{"compound": "amorphous InGaZnO4 (cooled at 3 K/ps)", "system": "O atom (bonded to 1 In, 1 Ga and 1 Zn; 3.88 Å from the defect) at an O vacancy holding one H (charge +1; as H on metal; the missing O was bonded to 3 In; nearest metals In at 1.9 Å, In at 2.2 Å, In at 2.3 Å, Ga at 2.9 Å and Ga at 3.5 Å)", "method": "HSE06 on r2SCAN geometries", "remark": "such values missed their lab check; a learned potential made the glass", "¹⁷O C_Q [MHz]": -5.06}
{"compound": "amorphous In-Ga-Zn oxide (In:Ga:Zn = 1:3:6)", "system": "O atom (bonded to 1 Ga and 2 Zn; to 1 In and 3 Zn without the defect; 2.60 Å from the defect) at interstitial H (charge -1; as a hydroxyl; nearest metals Zn at 2.4 Å, Ga at 2.4 Å, Zn at 2.6 Å, Ga at 2.9 Å and Zn at 3.2 Å)", "method": "LAK on r2SCAN geometries", "remark": "such values missed their lab check; a learned potential made the glass; it may ionize in a larger cell; metals trap two of the electrons, and in HSE06 such forms are almost never as stable as charge +1; the sign means little, as η is near 1", "¹⁷O C_Q [MHz]": 3.16}
{"compound": "amorphous oxide with a metal composition of In:Ga:Zn = 2:1:1", "system": "O atom (bonded to 2 In, 1 Ga and 1 Zn at 1.93 to 2.28 Å), defect-free quenched configuration #4", "method": "LAK on r2SCAN geometries", "remark": "such values missed their lab check; a learned potential made the glass", "¹⁷O C_Q [MHz]": 2.45}